Calculated properties

PdNiZnF6 [#163], (10-12) facet, outermost layer 2 F, subsurface 2 F and ZnNi, from the bulk band edges; r2SCAN+U; E_vac − E_CBM 5.4 eV
Nb7TaLi8O24 [#146], (10-10) facet, outermost layer 4 O, subsurface Li4Nb4O4, from the bulk band edges; r2SCAN; E_vac − E_CBM 4.3 eV
post-perovskite PtCaO3, (1 3 0) facet, outermost layer CaO, subsurface 2 O, from the bulk band edges; HSE06; E_vac − E_CBM 2.1 eV
Gd2O3 [Ia-3], (111) surface, ending in 3 O over 3 O and 3 O, from the bulk band edges; r2SCAN; E_vac − E_CBM 1.9 eV; vs observed: Gd2O3 (Ia-3): electron affinity 2.5 eV
BiCr3B4O12 [#155], (11-23) facet, outermost layer O (out of BO), subsurface a half-occupied layer of B, Bi, a half-occupied layer of O, O, O (out of 3 O), a half-occupied layer of Cr, BO, 2 O, a half-occupied layer of O and Cr, from the bulk band edges; r2SCAN+U; E_vac − E_CBM 2.8 eV
GeAsTe3 [#162], (10-12) facet, outermost layer Te, subsurface Te, GeAs, Te and Te, from the bulk band edges; HSE06; E_vac − E_CBM 4.3 eV
ordered Mg0.25Hg0.75Te [#215], (1 0 0) facet, outermost layer a half-occupied layer of Hg, subsurface 2 Te, from the bulk band edges; r2SCAN+rVV10; E_vac − E_CBM 4.8 eV
AlHg2CuS4 [#82], (1 1 0) facet, outermost layer a half-occupied layer of CuHg, subsurface S, from the bulk band edges; r2SCAN; E_vac − E_CBM 5.7 eV
SrP2O6 [#14], (0 1 0) facet, outermost layer O, subsurface PO, O, O and P, from the bulk band edges; HSE06; E_vac − E_CBM 3.7 eV
Y6Sr2BaO12 [#174], (10-10) facet, outermost layer O, subsurface O and Sr, from the bulk band edges; r2SCAN; E_vac − E_CBM 2.0 eV
TaNd3O7 [#20], (0 0 1) facet, outermost layer O, subsurface O and NdTa, from the bulk band edges; r2SCAN (remark: 4f levels left out); E_vac − E_CBM 1.9 eV
Rh5Ta4Sb5 [#82], (3 1 2) facet, outermost layer Rh, subsurface Ta4Rh3Sb4, from the bulk band edges; r2SCAN; E_vac − E_CBM 3.6 eV
TiScSbO6 [#163], (0001) facet, outermost layer a half-occupied layer of Sc, subsurface 3 O, from the bulk band edges; r2SCAN; E_vac − E_CBM 5.4 eV
NbZrO4 [#12], (1 0 0) facet, outermost layer O, subsurface Nb, O and O, from the bulk band edges; r2SCAN; E_vac − E_CBM 3.9 eV
Sn2ZnCdAs4 [#82], (0 0 1) facet, outermost layer a half-occupied layer of As, subsurface CdSn, from the bulk band edges; r2SCAN+rVV10; E_vac − E_CBM 4.9 eV
DyPS4 [I41/acd], (101) surface, ending in 3 S over Dy2S2, from the bulk band edges; HSE06 (remark: 4f levels left out); E_vac − E_CBM 3.5 eV